Formula	Space group	Method	Remark	Mixing energy relative to Nb2AuC and Nb2SnC in the P63/mmc structure [meV per atom]
monoclinic AuSnNb4C2	#12	r²SCAN+D3(BJ)+SOC	doubtful: it includes the strain energy of another functional's geometry	-45.95